{"formula": "intermetallic TaNb3Mo4", "sg": "Pmmm", "case": "Mo_{Nb}^{×} (site 1 of 2), 32-atom cell, from the pure elements", "xc": "DFT (r2SCAN)", "defect formation energy [eV]": 0.0}
{"formula": "Hf2PtGe2 (hafnium platinum germanide)", "sg": "C2/m", "case": "(010)-oriented surface, 4.0 Å film", "xc": "hybrid DFT (HSE06)", "density of electronic states g(E) within roughly 0.2 eV on either side of the Fermi level [states/eV per atom]": 0.437}
{"formula": "(111)-oriented Rb2PoBr6 surface", "sg": "Fm-3m", "case": "6.2 Å film", "xc": "DFT (r2SCAN)", "surface energy [J/m^2]": 0.1}
{"formula": "HfS2", "case": "Nb substituting for Hf in a sheet, 1 in 16", "xc": "DFT (PBEsol)", "electron work function [eV]": 5.5}
{"formula": "Mg5Zn3O8 (magnesium zinc oxide)", "sg": "R-3m", "case": "Cu_{Mg} (site 2 of 3), 6.67% Cu", "xc": "CAM-B3LYP", "remark": "doubtful: the cell's symmetry or starting geometry may have kept it from a lower structure", "theoretical largest energy gap near the Fermi level [eV]": 6.639, "theoretical energy gap between occupied and unoccupied states [eV]": 6.639}
{"formula": "Sr2MnO3Cl", "sg": "P4/nmm", "case": "(100) surface, 7.7 Å film", "xc": "DFT (r2SCAN)", "E_vac − E_CBM [eV]": 3.2}
{"formula": "TaNbSn2S4Se4", "sg": "P-1", "xc": "TM", "density of electronic states g(E) within roughly 0.4 eV on either side of the Fermi level [states/eV per atom]": 0.358}
{"formula": "CsRbLi2Se2", "sg": "P4mm", "case": "neutral Se vacancy (site 1 of 2), 48-atom cell, from the pure elements", "xc": "PET-OMat-S (machine-learned potential)", "defect formation energy [eV]": 4.0}
{"formula": "(010)-oriented Cd2P3I surface", "sg": "C2/c", "case": "4.6 Å film", "xc": "HSEsol", "E_vac − E_CBM [eV]": 3.8}
{"formula": "NaAcTe2 (sodium actinium telluride)", "case": "film with its surfaces parallel to the (11-20) planes, about 9 Å thick ({110} on the underlying cubic axes), with Sb for the outermost Ac", "xc": "DFT (r2SCAN)", "ionisation energy [eV]": 5.2}
{"formula": "intermetallic Co2FeAl", "sg": "Fm-3m", "case": "Ru_{Co}, 6.25% Ru", "xc": "DFT (r2SCAN)", "unit-cell parameter a [Å]": 5.680, "mean dopant–neighbour distance over the 8 closest atoms [Å]": 2.501, "ΔV/V (per-atom volumes) [%]": 1.137}
{"formula": "MgAgAs-type TiPtGe", "xc": "HISS", "bulk modulus K [GPa]": 184}
{"formula": "intermetallic Ni2CuIn2", "sg": "P-3m1", "xc": "DFT (r2SCAN)", "density of electronic states g(E) within roughly 0.2 eV on either side of the Fermi level [states/eV per atom]": 0.564}
{"formula": "PbCO2Cl", "sg": "C2/m", "xc": "DFT (r2SCAN)", "theoretical largest energy gap near the Fermi level [eV]": 3.287, "theoretical energy gap between occupied and unoccupied states [eV]": 3.287}
{"formula": "B2 PdCu", "case": "Sn_{Cu}, 1 in 16", "xc": "PBEsol+SOC", "substitution energy E_sub [eV]": -2.0}
{"formula": "In4GaP3Sb2", "sg": "F222", "case": "Sn substituting for Sb, 1 in 6", "xc": "DFT (PBEsol)", "substitution energy E_sub [eV]": 0.6}